[SevenNet-l3i5 (machine-learned potential)] Al2AsSb in R3m: volume per atom = 27.1 Å³ per atom
[PBE+D3(BJ)] NbSe₂ (niobium diselenide), nanosheet, two layers, turned 180°, Se over a hollow: lattice parameter a = 3.422 angstrom, average distance from each atom to its closest neighbor = 2.592 angstrom, height difference Δz between the highest and lowest atoms = 9.495 angstrom, centre-to-centre interlayer spacing = 6.119 angstrom
[PBE] NiAs-type chromium monotelluride: magnetic moment = 1.71 Bohr magnetons per atom [observed: saturation moment per atom 1.25 μB]
[PBE+D3(BJ)] ZrCl (zirconium monochloride), nanosheet, two layers, parallel, Cl over Cl: interlayer binding energy Eb of the two sheets = 0.250 J m⁻²
[PW91] Ag₅CuInSn in Pmm2, 1 + 1 superlattice: electronic DOS in a window of about ±0.4 eV centered on the Fermi energy = 0.292 states/eV per atom
[PET-OMAD-S (machine-learned potential)] ZrVRe in Imma: ΔHf = -0.31 eV per atom
[PBEsol] AgAuO in Cmme (remark: doubtful): ΔHf = -0.03 eV per atom
[LDA] InGaS₂, nanosheet, two layers, turned 180°, S over Ga (remark: doubtful): EA = 4.63 eV
[PBE] GdYO₃ in P3m1: largest local magnetic moment (spin contribution) = 6.879 μ_B
[rev-vdW-DF2] SnBiSbTe4, sheet, two layers, parallel, Te over Bi (remark: doubtful): interlayer binding energy Eb of the two sheets = 0.298 J m⁻²
[PBE] Hg2MgZnSe2Te2 in Pmm2, 2 + 2 superlattice: volume per atom = 31.0 Å³ per atom
[PBE] InGaAlAs₃ in Pm, 1 + 1 superlattice: computed Eg = 0.41 eV
[r²SCAN] HfSeTe, nanosheet, two layers, turned 180°, Te over Hf: WF = 4.88 eV
[PBEsol] Fe₂CoNiB₄ in Pmc2₁, 2 + 2 superlattice: largest local magnetic moment (spin contribution) = 0.738 μ_B
[r2SCAN+D3(BJ)] In₂GaSe₄, nanosheet: electronic DOS in a window of about ±0.2 eV centered on the Fermi energy = 0.431 states/eV per atom
[PBE+D3(BJ)] GaS, sheet, two layers, turned 180°, S over S: interlayer binding energy Eb of the two sheets = 0.187 J m⁻²
[LAK] Sr₂ZrTiO₆ in Pmm2: computed Eg = 3.10 eV
[PET-OMAD-S+D3(BJ) (machine-learned potential)] Cd₃STeSe in Pmm2, 1 + 1 superlattice: ΔHf = -0.46 eV per atom
[PBEsol] WO3 in R-3c: volumetric mass density = 7.164 g/cm3, average distance from each atom to its closest neighbor = 1.900 angstrom, lattice parameter a = 5.319 angstrom, c-axis lattice parameter = 13.16 angstrom, mean interatomic distance between tungsten and its 6 nearest neighbouring atoms = 1.900 angstrom [observed: WO3 (P21/c): density 7.16 g/cm³ (specific gravity)]
[PBEsol] LaTeF in P6₃mc: volume per atom = 27.1 Å³ per atom
[PBEsol] Nb₂AsP in Imm2: electronic DOS in a window of about ±0.4 eV centered on the Fermi energy = 0.274 states/eV per atom
[PBE] PdGe (palladium monogermanide) in P6₃/mmc: computed Eg = 0.00 eV
[MACE-MPA-0 (machine-learned potential)] Fe2PtB3 in Cmcm (remark: not the ground state; doubtful: it relaxed to a cell whose proportions differ from the given one's by over 8%): volume per atom = 9.0 Å³ per atom
[LDA] Ti₄Si₂PbGe in Pmmm, 1 + 1 superlattice (remark: doubtful: the cell's symmetry or starting geometry may have kept it from a lower structure): ΔHf = -0.34 eV per atom